| compound | symmetry | system | method | result |
|---|---|---|---|---|
| MgBe2SeS2 | Cc | - | SG4 | lowest Γ-point phonon frequency excluding acoustic modes (imaginary reported as negative) 84.56 1/cm |
| Ag$_2$GaSr | R$\bar{3}$m, #166 | uniaxially strained by +1.6% along [1$\bar{1}$00] | SevenNet-0 (machine-learned potential) | lowest Γ-point phonon frequency excluding acoustic modes (imaginary reported as negative) 52.96 1/cm |
| CaS$_3$Sn | Pnma, #62 | - | r2SCAN | lowest Γ-point phonon frequency excluding acoustic modes (imaginary reported as negative) -43.47 1/cm |
| SrTi2N3 | Immm | - | PBEsol | lowest Γ-point phonon frequency excluding acoustic modes (imaginary reported as negative) 140.5 1/cm; electron-phonon coupling constant λ 0.319; conduction-electron mean free path at 300 K 6.168 nm |
| SrAu2ZnSn | I-4m2 | - | HSE06 | lowest Γ-point phonon frequency excluding acoustic modes (imaginary reported as negative) 43.75 1/cm |
| HfOsCoGa | F-43m | - | r2SCAN | lowest Γ-point phonon frequency excluding acoustic modes (imaginary reported as negative) 184.1 1/cm |
| chalcopyrite cadmium germanium arsenide | I$\bar{4}$2d, #122 | - | MACE-MPA-0+D3(BJ) (machine-learned potential) | lowest Γ-point phonon frequency excluding acoustic modes (imaginary reported as negative) 31.10 1/cm |
| As$_2$Ga$_3$InP$_2$ | P3m1, #156 | at a pressure of 1 GPa | r2SCAN | lowest Γ-point phonon frequency excluding acoustic modes (imaginary reported as negative) 48.08 1/cm |
| BiIrZr | F$\bar{4}$3m, #216 | - | PBEsol | lowest Γ-point phonon frequency excluding acoustic modes (imaginary reported as negative) 149.5 1/cm; κ$_l$,avg (300 K) 13.47 W/m·K; Tr(κ$_L$)/3 at 300 K with zero isotopic mass variance 13.61 W/m·K |
| AlV$_3$ | P4/mmm, #123 | -2.4% biaxial strain parallel to (100), zero out-of-plane strain | PBEsol | lowest Γ-point phonon frequency excluding acoustic modes (imaginary reported as negative) 192.2 1/cm |
| AsGa$_4$P$_2$Sb | P3m1, #156 | - | GFN1-xTB (tight binding) | lowest Γ-point phonon frequency excluding acoustic modes (imaginary reported as negative) 27.88 1/cm |
| CuPt$_3$ | I4/mmm, #139 | - | HSE06 | lowest Γ-point phonon frequency excluding acoustic modes (imaginary reported as negative) -139.1 1/cm |
| AgCu$_3$Ga$_2$ | P3m1, #156 | - | PBEsol | lowest Γ-point phonon frequency excluding acoustic modes (imaginary reported as negative) 41.07 1/cm; 300 K lattice-scattering resistivity in the basal plane 7.172 μΩ-cm; 300 K lattice-scattering resistivity along c 8.349 μΩ-cm; electron-phonon coupling constant λ 0.430; conduction-electron mean free path at 300 K 11.53 nm |
| ordered Mg$_{0.4}$Zn$_{0.6}$O | Imm2, #44 | - | r2SCAN | lowest Γ-point phonon frequency excluding acoustic modes (imaginary reported as negative) 84.45 1/cm; κ$_l$,avg (300 K) 26.33 W/m·K; Tr(κ$_L$)/3 at 300 K with zero isotopic mass variance 28.05 W/m·K |
| Ag$_2$BeSnTe$_4$ | I$\bar{4}$2m, #121 | +0.75% [100]/[001] shear strain | r2SCAN | lowest Γ-point phonon frequency excluding acoustic modes (imaginary reported as negative) 37.97 1/cm |
| Na2GaI3 | Immm | - | PBEsol | lowest Γ-point phonon frequency excluding acoustic modes (imaginary reported as negative) 35.99 1/cm; one-third of the trace of the high-frequency dielectric tensor 4.956; n$_{avg}$ (long-wavelength limit, mean over directions) 2.226 |
| Al$_2$Ru$_3$W | P4/mmm, #123 | +2% biaxial strain parallel to (100), zero out-of-plane strain | HSE06 | lowest Γ-point phonon frequency excluding acoustic modes (imaginary reported as negative) 101.1 1/cm |
| ordered CdBr$_{1.5}$Cl$_{1.5}$ | C2, #5 | at a pressure of 0.5 GPa | PBEsol | lowest Γ-point phonon frequency excluding acoustic modes (imaginary reported as negative) 33.52 1/cm; one-third of the trace of the high-frequency dielectric tensor 3.775; n$_{avg}$ (long-wavelength limit, mean over directions) 1.943 |
| zircon-type BO$_4$Ta | - | - | PBEsol | lowest Γ-point phonon frequency excluding acoustic modes (imaginary reported as negative) 151.7 1/cm; κ$_l$,avg (300 K) 47.58 W/m·K; κ$_L$ perpendicular to c at 300 K 44.38 W/m·K; Tr(κ$_L$)/3 at 300 K with zero isotopic mass variance 47.72 W/m·K |
| Cr$_3$Ga | Fm$\bar{3}$m, #225 | - | HSE06 | lowest Γ-point phonon frequency excluding acoustic modes (imaginary reported as negative) 168.3 1/cm |
| BaCaBiTaO6 | Cm | - | r2SCAN | lowest Γ-point phonon frequency excluding acoustic modes (imaginary reported as negative) -65.51 1/cm |
| ClCsKO$_2$ | Cm, #8 | - | SevenNet-0 (machine-learned potential) | lowest Γ-point phonon frequency excluding acoustic modes (imaginary reported as negative) 62.15 1/cm |
| CuNbO3 | C2/m | +1% biaxial strain in the (001) plane | MACE-MPA-0+D3(BJ) (machine-learned potential) | lowest Γ-point phonon frequency excluding acoustic modes (imaginary reported as negative) 35.01 1/cm |
| KRbIn2As2O | Cm | +1.5% shear strain between [010] and [100] | HSE06 | lowest Γ-point phonon frequency excluding acoustic modes (imaginary reported as negative) 60.10 1/cm |